{"formula": "CsNdTe2", "sg": "P63/mmc, no. 194", "xc": "HSE06", "remark": "4f levels left out", "calculated band gap [eV]": 1.87}
{"formula": "InGaAl2Sb4", "sg": "I-42m, no. 121", "xc": "HSE06+D3", "V/N [Å^3/atom]": 29.2}
{"formula": "MgRh2Ga", "sg": "P63/mmc", "case": "(21-30) surface", "xc": "r2SCAN", "workfunction [eV]": 4.37}
{"formula": "RbLiCa2I6", "sg": "P-1, no. 2", "xc": "r²SCAN+rVV10", "G [GPa]": 5, "Young's modulus [GPa]": 13}
{"formula": "Pb7PtCr8O32", "sg": "P1", "xc": "r2SCAN", "V/N [Å^3/atom]": 14.8}
{"formula": "Ti4Al2Bi", "sg": "P4/mmm, no. 123", "xc": "r2SCAN", "maximum local magnetic moment [Bohr magnetons]": 1.00, "volume magnetization μ_0M [T]": 0.04, "abs((N_↑ − N_↓)/(N_↑ + N_↓)) at E_F [%]": 4}
{"formula": "orthorhombic calcium zirconium oxide", "sg": "Pnma, no. 62", "xc": "r²SCAN+U, scaled to measurement", "E_em(Mn²⁺) from r²SCAN+U [eV]": 2.02}
{"formula": "PbTiTeO6", "sg": "P312", "xc": "r2SCAN", "electronic part of the relative permittivity at the r²SCAN level": 4.68}
{"formula": "Ni3Ta7O20", "sg": "C2/m", "xc": "r2SCAN", "mass per unit volume [g/cm^3]": 8.59, "energy relative to competing phases [meV per atom]": 57, "cohesive energy E_c [eV per atom]": 6.90}
{"formula": "(10-10) InGa3Sb3As surface", "sg": "P63mc, no. 186", "xc": "r2SCAN", "specific surface energy [J/m2]": 0.41}
{"formula": "Ho2ScOsB8", "sg": "Pmc21, no. 26", "xc": "r2SCAN", "G [GPa]": 180, "Young's modulus [GPa]": 419}
{"formula": "(0 0 1) Mg2RuAl surface", "sg": "P4mm, no. 99", "xc": "r2SCAN", "specific surface energy [J/m2]": 0.67}